Computed values

a-InGaZnO<sub>4</sub> obtained at a quenching rate of 270 K ps⁻¹, O atom (bonded to 1 In and 3 Zn; 3.31 Å from the defect) at an O vacancy holding two H (charge +2; as one H on metal and a hydroxyl; the missing O was bonded to 1 In, 1 Ga and 2 Zn; nearest metals Ga at 1.8 Å, In at 2.1 Å, Zn at 2.4 Å, Zn at 2.5 Å and In at 3.5 Å) by r²SCAN (remark: not checked against measurements; a learned potential made the glass; without the cell's charged background, about 0.2 eV higher per unit of positive charge; with the core hole its sign may differ) → initial-state O 1s core-level binding energy shift relative to the O average in the defect-free film -0.17 eV, O 1s BE shift (initial state only, same atom, defective minus pristine) 0.03 eV